Simulation summary

Within r2SCAN, Mg<sub>2</sub>Ca<sub>6</sub>O (Fm-3m) is found to have a theoretical E<sub>g</sub> of 0.00 eV.